DFT results

Compound; System; Theory; Remark; IR intensity per cell with the field normal to the surface [km/mol]
α-cristobalite SiO2(101) with a single-silanol density of 4.9 nm⁻²; "band of the skeletal bend at C bonded to O and Ru (mixed with the skeletal bend at Ru bonded to six C and O; bend of OH bonded to Ru and Si; the 3rd highest in wavenumber of 3 such; one mode per cell) at the reacting site after the step Ru(chd)(CO)3 → Ru(chd)(CO)2* + CO (chd = 1,3-cyclohexadiene), 1.6 nm² surface cell"; r2SCAN+rVV10; "not checked against measurements; the product may have lower forms; less sure, as it couples to atoms that were held"; 0.8